Calculated properties

crystal & system & functional & remark & result \\
\hline
Al1 N1 & ruthenium substituting for aluminum, charge -1, spin 1, about C3v symmetry, nucleus: Al with 4 N at 1.82 to 1.90 Å, 3.15 Å from the atom with the most spin, mean of 6 alike & r2SCAN on HSE06 geometries & the ground state is unsure & ²⁷Al C$_Q$ -5.38 MHz; net spin within the atom's Voronoi cell 0.020 electrons \\
θ-Al$_2$O$_3$ & interstitial hydrogen paired with hafnium substituting for aluminum, charge -1, spin 1/2, on the Al site with 6 O at a mean 1.93 Å, about Cs symmetry, nucleus: Al with 4 O at 1.77 to 1.86 Å, 2.88 Å from the atom with the most spin & HSE06 hybrid DFT & - & ²⁷Al C$_Q$ -4.79 MHz; η 0.50; net spin within the atom's Voronoi cell 0.200 electrons; PAW-sphere s spin population of the atom 0.021 electrons; local p-channel spin population (PAW-sphere projection) 0.036 electrons; integrated d spin density inside the atomic PAW sphere 0.018 electrons \\